Calculated properties

The reaction O-H* + Ta(NtBu)(NEt2)3 → O-Ta(NtBu)(NEt2)2* + HNEt2 (first ligand exchange) on amorphous HfO2 with 6.7 OH/nm² (1.19 nm² supercell) was studied in r²SCAN+rVV10 (remark: one patch of a glass that a learned potential made; other bonds change too), where its length of the new Ta-O bond in the product equals 1.89 Å.